DFT results

MnFe₃B₄ (space group Cm, No. 8) / HISS / D(E) averaged from about 0.4 eV below to about 0.4 eV above E_F: 0.227 states/eV per atom / near-E_F spin polarization: -12.48 % / maximum atom-resolved spin moment: 3.163 μ_B
In₄NP₂As (space group P3m1, No. 156) / GGA-PBEsol / heat of formation: -0.02 eV/atom
ZrNb₃CrN₅ (space group R3m, No. 160) / PBEsol+DMFT / max. long-lived d moment (PM state): 2.471 μ_B / largest unscreened (instantaneous) d-shell local moment: 2.800 μ_B
Hf₂SnS₄Se₂ (space group P3m1, No. 156) / HSE06+D3 / calculated minimum direct band gap: 2.142 eV / directionally averaged hole effective mass (harmonic mean): 0.327 m_0
Mo₄IrRhCo₂ (space group P4/mmm, No. 123) / PET-OMat-S (machine-learned potential) / second-order elastic constant C44: 154.5 GPa / ν (Hill average): 0.305 / v_L (polycrystal): 5.861 km/s / aggregate shear-wave velocity V_S: 3.105 km/s / elastic-constant Debye temperature T_D: 429.4 K
CoAl₅ (space group P4/mmm, No. 123) / LDA / volume per atom: 14.3 Å³ per atom
In₂BiTe (space group P4/mmm, No. 123) / GGA-PBEsol / heat of formation: -0.13 eV/atom
CsGaSe₂ (space group C2/c, No. 15) / SevenNet-l3i5+D3(BJ) (machine-learned potential) / heat of formation: -0.99 eV/atom